With r²SCAN with spin-orbit coupling, by independent particles and with the shift to HSE06's gap, we obtain for InTe (indium monotelluride) [No. 194] (gap: HSE06, wavelength: 589, thickness: 500) (remark: rough) an α<sub>SOC</sub>(589 nm) of 3.02 per μm.